At the PBEsol level, Fr4SrCdPo4 in I222 (compare: mixture) shows a V0 (PBEsol) of 51.48 Å³/atom and a PBEsol formation energy of -0.850 eV per atom.